First-principles data

With PBEsol+D3(BJ), we obtain for Cs$_2$MgI$_2$Cl$_2$ (I4/mmm) a highest phonon frequency at q = 0 for the cell used in the calculation of 228.5 cm^-1 and an E$_{mix}$ (ref. Cs$_2$MgCl$_4$ and Cs$_2$MgI$_4$, both I4/mmm) of -31.37 meV/atom.

Calculations on Sn6SiS6O2 (Imm2) with r²SCAN+rVV10 yield a highest phonon frequency at q = 0 for the cell used in the calculation of 877.0 cm^-1.

With r²SCAN+D3(BJ), we obtain for Sb$_3$PS$_2$Se$_4$ (Cm) (remark: doubtful: it relaxed to a cell whose proportions differ from the given one's by over 8%) a highest phonon frequency at q = 0 for the cell used in the calculation of 467.7 cm^-1.

Calculations on Zn$_3$Ga (P-1) with PET-OMat-S (machine-learned potential) yield a highest phonon frequency at q = 0 for the cell used in the calculation of 224.1 cm^-1.

With r2SCAN, we obtain for LiAg$_3$O$_2$ (Amm2) a highest phonon frequency at q = 0 for the cell used in the calculation of 625.0 cm^-1.

Calculations on silver gallium sulfide (P3m1) with PET-OMat-S (machine-learned potential) yield a highest phonon frequency at q = 0 for the cell used in the calculation of 346.3 cm^-1.

Calculations on In$_4$I$_2$BrCl (Cm) with WC yield a highest phonon frequency at q = 0 for the cell used in the calculation of 195.8 cm^-1.

With PBEsol, we obtain for ZnHgS$_2$ (P-4m2) a highest phonon frequency at q = 0 for the cell used in the calculation of 298.9 cm^-1 and an E$_{mix}$ (ref. ZnS and HgS, both F-43m) of 18.27 meV/atom.

Calculations on selenium (Cmcm) with BEEF-vdW yield a highest phonon frequency at q = 0 for the cell used in the calculation of 372.7 cm^-1.

Calculations on Lu$_3$Sc$_3$TaO$_{12}$ (R3) with r2SCAN yield a highest phonon frequency at q = 0 for the cell used in the calculation of 786.6 cm^-1 and an E$_{mix}$ (ref. Sc$_6$TaO$_{12}$ and Lu$_6$TaO$_{12}$, both R-3) of 8.204 meV/atom.

Calculations on Zn$_6$SeS$_5$ (P31m) with PBEsol yield a highest phonon frequency at q = 0 for the cell used in the calculation of 332.4 cm^-1 and an E$_{mix}$ (ref. ZnS and ZnSe, both P63mc) of 3.502 meV/atom.

With r²SCAN+D3(BJ), we obtain for KYLuF$_7$ (Amm2) a highest phonon frequency at q = 0 for the cell used in the calculation of 535.0 cm^-1.

Calculations on MoWO$_6$ (Cmm2) with PBE0 yield a highest phonon frequency at q = 0 for the cell used in the calculation of 1068 cm^-1.

With CHGNet 0.3.0+D3(BJ) (machine-learned potential), we obtain for Na$_2$AuCoO$_4$ (Cm) (under biaxial strain of +1.5% in the (100) plane, other dimensions fixed) (remark: doubtful: it relaxed to a cell whose proportions differ from the given one's by over 8%) a highest phonon frequency at q = 0 for the cell used in the calculation of 524.7 cm^-1, an E$_{strain}$ of 1.688 meV/atom and an average in-plane stress (tensile positive) of 1.292 GPa.

With PBEsol, we obtain for Pb$_4$SnS$_3$TeSe (Imm2) a highest phonon frequency at q = 0 for the cell used in the calculation of 215.5 cm^-1.

Calculations on MoPbO$_4$ (P2$_1$3) with PBEsol yield a highest phonon frequency at q = 0 for the cell used in the calculation of 920.7 cm^-1.

Calculations on Sr2Lu2Cu2Se3S3 (Cm) with HSE06 yield a highest phonon frequency at q = 0 for the cell used in the calculation of 280.6 cm^-1 and an E$_{mix}$ (ref. SrLuCuSe$_3$ and SrLuCuS$_3$, both Cmcm) of 3.490 meV/atom.

Calculations on MgZn2SeTe2 (I-4m2) with r2SCAN yield a highest phonon frequency at q = 0 for the cell used in the calculation of 300.5 cm^-1.

Calculations on CuIr2Sn2 (C2/m) with SevenNet-l3i5 (machine-learned potential) yield a highest phonon frequency at q = 0 for the cell used in the calculation of 188.5 cm^-1.

Calculations on RbK3SeSO6 (P3m1) with r²SCAN+D3(BJ) yield a highest phonon frequency at q = 0 for the cell used in the calculation of 968.5 cm^-1.

With PET-OMat-S (machine-learned potential), we obtain for WCrMo (Fmm2) a highest phonon frequency at q = 0 for the cell used in the calculation of 294.1 cm^-1 and an E$_{mix}$ (ref. WCr$_2$ and WMo$_2$, both I4/mmm) of 35.10 meV/atom.

With r²SCAN+D3(BJ), we obtain for Ge$_2$Te$_2$SSe (Cm) a highest phonon frequency at q = 0 for the cell used in the calculation of 387.8 cm^-1 and an E$_{mix}$ (ref. Ge$_2$S$_3$Se and Ge$_2$Te$_3$Se, both Cm) of 12.11 meV/atom.

Calculations on Mg$_3$HgTe$_4$ (P-43m) with PBEsol yield a highest phonon frequency at q = 0 for the cell used in the calculation of 263.5 cm^-1 and an E$_{mix}$ (ref. HgTe and MgTe, both F-43m) of 9.515 meV/atom.

With HSE06, we obtain for CsCoSe$_2$ (C2/m) a highest phonon frequency at q = 0 for the cell used in the calculation of 285.0 cm^-1.